Simulation summary

compound & symmetry & theory & remark & net magnetic moment [μB/atom] \\
\hline
tetragonal ZrFeAl$_4$ & P4/nmm, No. 129 & DFT (r2SCAN) & - & 0.0 \\
monoclinic GeTa$_2$O$_7$ & C2/c, No. 15 & r2SCAN+rVV10 & - & 0.0 \\
hexagonal Zr$_3$C & P6$_3$/mmc, No. 194 & DFT (r2SCAN) & - & 0.0 \\
orthorhombic FeAlB & Cmcm, No. 63 & DFT (r2SCAN) & - & 0.5 \\
monoclinic Ru$_2$VO$_5$ & C2/c, No. 15 & r2SCAN+U & - & 0.1 \\
La12Cu5AlSi3Se12S16 & P1 & rev-vdW-DF2 & - & 0.0 \\
rhombohedral In$_2$SnSe & R3m, No. 160 & r2SCAN+rVV10 & - & 0.0 \\
BeGe2P2 & P222 & r2SCAN+rVV10 & - & 0.0 \\
Sr4O3 & Cmmm & DFT (r2SCAN) & - & 0.0 \\
W3Be4B4 & I4/mmm & DFT (r2SCAN) & - & 0.0 \\
orthorhombic W$_2$Fe$_6$C & Cmmm, No. 65 & DFT (r2SCAN) & - & 1.6 \\
monoclinic Bi$_{12}$NiO$_{20}$ & C2, No. 5 & r2SCAN+U & - & 0.0 \\
orthorhombic CrMn$_4$C$_3$ & Cmcm, No. 63 & DFT (r2SCAN) & - & 1.3 \\
monoclinic CoMnSe$_3$ & C2/m, No. 12 & r2SCAN+rVV10 & - & 1.0 \\
tetragonal TaBeB & I4$_1$md, No. 109 & DFT (r2SCAN) & - & 0.0 \\
tetragonal La$_3$V$_4$O$_{12}$ & I4/mmm, No. 139 & DFT (r2SCAN) & - & 0.0 \\
monoclinic Mg$_3$VO$_4$ & P2/c, No. 13 & r2SCAN+U & - & 0.0 \\
ErCoGe & P-62m & DFT (r2SCAN) & 4f moments left out; the magnetic order is undecided & 0.0 \\
tetragonal ErHfZnSi$_2$ & P4/mbm, No. 127 & DFT (r2SCAN) & 4f moments left out & 0.0 \\
MgMnFeS3 & Cc & r2SCAN+rVV10 & - & 0.2 \\
triclinic CoSn$_3$Sb$_3$ & P1, No. 1 & r2SCAN+rVV10 & - & 0.0 \\
rhombohedral Mg$_2$InRuO$_6$ & R3, No. 146 & DFT (r2SCAN) & - & 0.0 \\
monoclinic TeSe$_2$ & C2, No. 5 & r2SCAN+rVV10 & - & 0.0 \\
tetragonal U$_4$Co$_4$GaAl & P4/m, No. 83 & DFT (r2SCAN) & - & 0.6 \\
triclinic La$_2$PdSiO$_6$ & P1, No. 1 & DFT (r2SCAN) & - & 0.0 \\
tetragonal CrNb$_{12}$O$_{10}$ & I4mm, No. 107 & DFT (r2SCAN) & the magnetic order is undecided & 0.0 \\
monoclinic Sr$_8$CaAu$_6$O$_{12}$ & C2/m, No. 12 & DFT (r2SCAN) & - & 0.0 \\
trigonal Cu$_3$Fe$_3$Sc$_5$CrO$_{15}$ & P31m, No. 157 & r2SCAN+U & - & 0.0 \\
tetragonal Sc$_{24}$Ru$_{12}$Cd$_5$Zn$_7$ & P4mm, No. 99 & r2SCAN+rVV10 & - & 0.0 \\
orthorhombic BaTeO$_2$(SO$_4$) & P2$_1$2$_1$2$_1$, No. 19 & DFT (r2SCAN) & - & 0.0 \\
orthorhombic InSn$_3$Sb & Imma, No. 74 & r2SCAN+rVV10 & - & 0.0 \\
Ba2HfReN5 & P4/nmm & DFT (r2SCAN) & - & 0.0 \\